1. GeC<sub>3</sub> (P-4m2, tetragonal): DFT (LDA) Hill shear modulus 258.3 GPa, Young's modulus (Voigt–Reuss–Hill average) 593.7 GPa, ν<sub>H</sub> 0.149, isotropic aggregate V<sub>P</sub> 10.71 km/s, transverse acoustic velocity v<sub>T</sub> in polycrystalline form 6.876 km/s, θ<sub>D</sub>^el 1112 K
2. PdNiGeSi (Pmc2<sub>1</sub>, orthorhombic): PET-OMat-S (machine-learned potential) Hill shear modulus 52.61 GPa, Young's modulus (Voigt–Reuss–Hill average) 140.1 GPa
3. ordered Al<sub>0.75</sub>In<sub>0.25</sub>P (P-43m, cubic): PBE+D4 Hill shear modulus 42.31 GPa, Young's modulus (Voigt–Reuss–Hill average) 108.5 GPa, E<sub>mix</sub> (ref. InP and AlP, both F-43m) 10.37 meV atom⁻¹, ν<sub>H</sub> 0.282, calculated Vickers hardness (empirical relation) 6.388 GPa, isotropic aggregate V<sub>P</sub> 6.706 km/s
4. ZrSnO<sub>4</sub> (P2<sub>1</sub>/c, monoclinic): rigid-ion Morse (force field) Hill shear modulus 137.7 GPa, Young's modulus (Voigt–Reuss–Hill average) 350.2 GPa, ν<sub>H</sub> 0.271, isotropic aggregate V<sub>P</sub> 8.115 km/s, transverse acoustic velocity v<sub>T</sub> in polycrystalline form 4.545 km/s, θ<sub>D</sub>^el 669.8 K
5. Na<sub>4</sub>MoWO<sub>8</sub> (F-43m, cubic): PET-OMat-S (machine-learned potential) Hill shear modulus 28.59 GPa, Young's modulus (Voigt–Reuss–Hill average) 72.41 GPa, frequency of the highest optical mode at Γ in the computed cell 880.7 1/cm, E<sub>mix</sub> (ref. Na<sub>2</sub>MoO<sub>4</sub> and Na<sub>2</sub>WO<sub>4</sub>, both Fd-3m) 0.050 meV atom⁻¹
6. MoFeAl (I4mm, tetragonal): MACE-MPA-0 (machine-learned potential) Hill shear modulus 78.35 GPa, Young's modulus (Voigt–Reuss–Hill average) 209.2 GPa, single-crystal elastic constant C11 299.0 GPa, single-crystal elastic constant C12 159.9 GPa, single-crystal elastic constant C13 181.3 GPa, single-crystal elastic constant C33 261.8 GPa
7. Ba<sub>3</sub>Pd<sub>6</sub>P<sub>3</sub>SbAs<sub>2</sub> (Cm, monoclinic): PET-OMAD-S (machine-learned potential) Hill shear modulus 28.22 GPa, Young's modulus (Voigt–Reuss–Hill average) 72.98 GPa, frequency of the highest optical mode at Γ in the computed cell 291.6 1/cm, E<sub>mix</sub> (ref. BaPd<sub>2</sub>PAs and BaPd<sub>2</sub>PSb, both P4mm) 5.212 meV atom⁻¹
8. Y<sub>2</sub>Ni<sub>2</sub>BiSb (R3m, rhombohedral): PET-OMat-S (machine-learned potential) Hill shear modulus 55.06 GPa, Young's modulus (Voigt–Reuss–Hill average) 135.3 GPa, single-crystal elastic constant C11 155.2 GPa, single-crystal elastic constant C12 44.68 GPa, single-crystal elastic constant C13 50.63 GPa, single-crystal elastic constant C33 145.0 GPa